Crystal	Space group	Case	Method	Remark	Result
TaNbCN	P3m1	4 + 4 superlattice	PBE	-	density 11.05 g/cm³; mean distance to the nearest neighbour 2.235 Å; lattice constant a 3.006 Å; lattice constant c 23.03 Å; mean distance from N to its 6 nearest neighbours 2.256 Å; mean distance from C to its 6 nearest neighbours 2.253 Å
CsKPtC2	P2/m	1 + 1 superlattice	PET-OMAD-S (machine-learned potential)	-	formation energy 0.0 eV/atom
In2NSb	P-4m2	-	MACE-MPA-0 (machine-learned potential)	doubtful: it relaxed to a cell whose proportions differ from the given one's by over 8%	formation energy 0.2 eV/atom
BaSrMoWO<sub>6</sub>	P4mm, no. 99	(1,1) superlattice	PET-OMat-S (machine-learned potential)	-	shear modulus (Hill average) 62.01 GPa; Young's modulus (Hill average) 163.9 GPa; highest zone-centre vibration of the computed cell 644.1 cm⁻¹
Al<sub>4</sub>SbAsBi<sub>2</sub>	P-4m2, no. 115	(3,3) superlattice	WC	-	computed band gap 0.3 eV
Al<sub>2</sub>InGaP<sub>2</sub>As<sub>2</sub>	P3m1, no. 156	(3,3) superlattice	PBE	-	volume 24 Å³/atom
Al2PbGeI2	-	sheet, two layers, parallel, I over I	LDA	-	density of states within about 0.2 eV of the Fermi level 0.341 states/eV per atom
Li<sub>2</sub>Al<sub>3</sub>Ag<sub>3</sub>	Pmmn, no. 59	(2,2) superlattice	optB86b-vdW	doubtful: it includes the strain energy of another functional's geometry	formation energy -0.2 eV/atom
Ru<sub>2</sub>ZnGe	P4/mmm, no. 123	-	BLYP	-	volume 15 Å³/atom
MgZnPI	Pc	2 + 2 superlattice	PBEsol	-	electron effective mass 0.18 m_e
NiRuGeSi	P1	4 + 4 superlattice	MACE-MPA-0 (machine-learned potential)	-	volume 13 Å³/atom
BaPd<sub>2</sub>As<sub>2</sub>	C2/m, no. 12	-	PBEsol	-	density of states within about 0.4 eV of the Fermi level 0.474 states/eV per atom
Co2NiPtCu4	P4mm	1 + 1 superlattice	EAM (force field)	-	volume 12 Å³/atom
Ru<sub>4</sub>CuNi	P-3m1, no. 164	(1,1) superlattice	PBEsol	-	density of states within about 0.4 eV of the Fermi level 1.169 states/eV per atom
BiSbSTe<sub>2</sub>	-	two-dimensional structure, 2L, parallel orientation, Te eclipsing Te	r²SCAN+D3(BJ)	doubtful	ionization potential 6.2 eV
ZrMoGe2Si2	Amm2	-	PBE	-	formation energy -0.3 eV/atom